Computed values

## ceria (CeO2) (space group Fm-3m), interstitial Cu
r2SCAN results
Bader charge of the Cu atom in charge state +3: 1.15 e
Bader charge of the Cu atom in charge state +2: 1.04 e
Bader charge of the Cu atom in charge state +1: 0.75 e

## gaseous BMe2Br⁻, doublet, anion of: bromodimethylborane
ωB97X-D3(BJ) results
remark: the ion is at best metastable
B partial atomic charge (Hirshfeld): -0.14 e
Hirshfeld charge on each CH3 ligand: -0.25 e
Br partial atomic charge (Hirshfeld): -0.35 e
Hirshfeld ρs(B): 0.65
spin population (Hirshfeld) of each Me ligand: 0.13
Hirshfeld ρs(Br): 0.09

## N on O's site in amorphous In-Ga-Zn oxide (In:Ga:Zn = 2:1:2), at an O site originally bonded to Ga at 1.82 Å, Ga at 1.85 Å, Zn at 1.98 Å
DD-PBE0 results
remark: a learned potential made the glass; not checked against measurements, and a related check on crystals missed; a single hole may be bound too weakly; one site in one model
effective correlation energy U_eff: 0.07 eV

## clean Si(001)-2x1, reaction C2H2(g) → C2H2* (addition to dangling bonds; one C atom bonds to each site) at the two atoms of one dimer (bare Si and bare Si), A = 2.36 nm² per surface cell
HSE06-D3(BJ)//r2SCAN+rVV10 results
remark: not checked against measurements; one of the step's bonds has already formed
ΔE_ads before reaction (negative if bound): -0.74 eV